crystal	space group	system	theory	result
ordered Sc₀.₅In₀.₅N	R3̄m	ε_biax = +1.5% in the (0001) plane, all other strains zero	PBEsol	calculated band gap 1.87 eV
Sc₂YN₃	Immm	-	LDA	ΔE_f -2.27 eV atom⁻¹
Zr₃Se₂S₄	P1̄	-	PBE+D3(BJ)	cell volume per atom 22.8 A^3/atom
BaCaTi₂O₆	P4/mmm	ε_biax = +1.5% in the (001) plane	rigid-ion Morse (force field)	energy relative to the unstrained structure 4.143 meV/atom; average in-plane stress (tensile positive) 3.579 GPa